1. amorphous Al59Sr29Hf12 oxide: r²SCAN with HSE06's shift (remark: a learned potential made the glass) calculated optical band gap E_g from the Tauc plot 5.49 eV, RI at 633 nm 1.740
2. amorphous Hf75Zr19Al6 oxynitride with 50% N: r²SCAN with HSE06's shift (remark: a learned potential made the glass) calculated optical band gap E_g from the Tauc plot 3.12 eV, RI at 633 nm 2.494
3. glassy Si0.56B0.44OxNy (N/(N+O) = 0.42): r²SCAN with HSE06's shift (remark: a learned potential made the glass) calculated optical band gap E_g from the Tauc plot 5.00 eV, RI at 633 nm 1.689
4. glassy Hf0.79Si0.21OxNy (N/(N+O) = 0.07): r²SCAN with HSE06's shift (remark: a learned potential made the glass) calculated optical band gap E_g from the Tauc plot 4.87 eV, RI at 633 nm 2.033
5. glassy Hf0.42Al0.25La0.21Zr0.12O1.77: r²SCAN with HSE06's shift (remark: a learned potential made the glass) calculated optical band gap E_g from the Tauc plot 5.55 eV, RI at 633 nm 2.003
6. amorphous Ta90Si10 oxide: r²SCAN with HSE06's shift (remark: a learned potential made the glass) calculated optical band gap E_g from the Tauc plot 4.75 eV, RI at 633 nm 2.048
7. amorphous Ge41Se32Te27: r²SCAN with HSE06's shift (remark: a learned potential made the glass; this method failed a lab check: Tauc gap, between like materials) calculated optical band gap E_g from the Tauc plot 0.610 eV
8. glassy Hf0.88Al0.12O1.94: r²SCAN with HSE06's shift (remark: a learned potential made the glass) calculated optical band gap E_g from the Tauc plot 5.41 eV, RI at 633 nm 2.068
9. a-Hf20.9Sr8.3Si6.9O63.9: r²SCAN with HSE06's shift (remark: a learned potential made the glass) calculated optical band gap E_g from the Tauc plot 5.65 eV, RI at 633 nm 1.890
10. glassy Hf0.52Si0.27Al0.11Zr0.1O1.945: r²SCAN with HSE06's shift (remark: a learned potential made the glass) calculated optical band gap E_g from the Tauc plot 5.74 eV, RI at 633 nm 1.894
11. glassy Si0.53Mg0.47OxNy (N/(N+O) = 0.38): r²SCAN with HSE06's shift (remark: a learned potential made the glass) calculated optical band gap E_g from the Tauc plot 4.86 eV, RI at 633 nm 1.763
12. glassy Si0.48Y0.36Al0.16O1.74: r²SCAN with HSE06's shift (remark: a learned potential made the glass) calculated optical band gap E_g from the Tauc plot 6.39 eV, RI at 633 nm 1.701
13. amorphous W21Te79 oxide: r²SCAN with HSE06's shift (remark: a learned potential made the glass) calculated optical band gap E_g from the Tauc plot 3.55 eV, RI at 633 nm 2.175
14. glassy Hf0.57Al0.23Zr0.13La0.07OxNy (N/(N+O) = 0.4): r²SCAN with HSE06's shift (remark: a learned potential made the glass) calculated optical band gap E_g from the Tauc plot 3.55 eV, RI at 633 nm 2.290
15. glassy Ag9As22Ga13Se56: r²SCAN with HSE06's shift (remark: a learned potential made the glass; this method failed a lab check: Tauc gap, between like materials) calculated optical band gap E_g from the Tauc plot 1.45 eV
16. glassy Ta0.66Al0.16Zn0.12Zr0.06O2.13: r²SCAN with HSE06's shift (remark: a learned potential made the glass) calculated optical band gap E_g from the Tauc plot 4.80 eV, RI at 633 nm 2.033
17. glassy As32Se68: r²SCAN with HSE06's shift (remark: a learned potential made the glass; this method failed a lab check: Tauc gap, between like materials) calculated optical band gap E_g from the Tauc plot 1.57 eV
18. glassy Y0.36Zr0.35La0.29O1.675: r²SCAN with HSE06's shift (remark: a learned potential made the glass) calculated optical band gap E_g from the Tauc plot 5.21 eV, RI at 633 nm 2.076
19. glassy Si0.9Zr0.1OxNy (N/(N+O) = 0.9): r²SCAN with HSE06's shift (remark: a learned potential made the glass) calculated optical band gap E_g from the Tauc plot 3.47 eV, RI at 633 nm 2.098
20. amorphous Si oxynitride with 46% N: r²SCAN with HSE06's shift (remark: a learned potential made the glass) calculated optical band gap E_g from the Tauc plot 5.44 eV, RI at 633 nm 1.701
21. glassy B0.53Al0.35Y0.12O1.5: r²SCAN with HSE06's shift (remark: a learned potential made the glass) calculated optical band gap E_g from the Tauc plot 6.75 eV, RI at 633 nm 1.622
22. amorphous Ge34Se30Te26S10: r²SCAN with HSE06's shift (remark: a learned potential made the glass; this method failed a lab check: Tauc gap, between like materials) calculated optical band gap E_g from the Tauc plot 0.877 eV
23. glassy Nb0.63Ti0.37O2.315: r²SCAN with HSE06's shift (remark: a learned potential made the glass) calculated optical band gap E_g from the Tauc plot 4.11 eV, RI at 633 nm 2.257
24. glassy Nb0.27Te0.73O2.135: r²SCAN with HSE06's shift (remark: a learned potential made the glass) calculated optical band gap E_g from the Tauc plot 3.57 eV, RI at 633 nm 2.219
25. amorphous Hf71Ba17Al12 oxide: r²SCAN with HSE06's shift (remark: a learned potential made the glass) calculated optical band gap E_g from the Tauc plot 5.61 eV, RI at 633 nm 1.957
26. glassy B0.7Ca0.3O1.35: r²SCAN with HSE06's shift (remark: a learned potential made the glass) calculated optical band gap E_g from the Tauc plot 6.68 eV, RI at 633 nm 1.616
27. glassy S0.5As0.4Se0.1: r²SCAN with HSE06's shift (remark: a learned potential made the glass; this method failed a lab check: Tauc gap, between like materials) calculated optical band gap E_g from the Tauc plot 1.95 eV
28. amorphous Al77Si23 oxynitride with 20% N: r²SCAN with HSE06's shift (remark: a learned potential made the glass) calculated optical band gap E_g from the Tauc plot 5.22 eV, RI at 633 nm 1.728
29. glassy Sn0.65Zn0.35O1.65: r²SCAN with HSE06's shift (remark: a learned potential made the glass) calculated optical band gap E_g from the Tauc plot 2.14 eV, RI at 633 nm 2.089
30. melt-quenched amorphous (ZrO2)0.25(ZnO)0.14(HfO2)0.06(TeO2)0.55: r²SCAN with HSE06's shift (remark: a learned potential made the glass) calculated optical band gap E_g from the Tauc plot 3.94 eV, RI at 633 nm 2.107
31. glassy Zr0.33Hf0.26Al0.23Ta0.18O1.975: r²SCAN with HSE06's shift (remark: a learned potential made the glass) calculated optical band gap E_g from the Tauc plot 4.98 eV, RI at 633 nm 2.064
32. glassy Hf0.46Al0.24La0.24Ti0.06O1.76: r²SCAN with HSE06's shift (remark: a learned potential made the glass) calculated optical band gap E_g from the Tauc plot 4.64 eV, RI at 633 nm 2.023